* F dopant at the O site of amorphous Ga-Zn-O with cation ratio Ga:Zn = 1:5: HISS (remark: a learned potential made the glass; not checked against measurements) site-to-site standard deviation of the oxygen vacancy filling energy (from ½F2, charge 0 → +1, EF at the conduction band minimum) 0.35 eV
* Cl dopant at the O site of amorphous Ga-Zn-O with cation ratio Ga:Zn = 1:1: r²SCAN (remark: a learned potential made the glass; not checked against measurements) site-to-site standard deviation of the oxygen vacancy filling energy (from ½Cl2, charge 0 → +1, EF at the conduction band minimum) 0.43 eV, site-to-site standard deviation of the oxygen vacancy filling energy (from ½Cl2, charge +2 → +1, EF at the conduction band minimum) 0.47 eV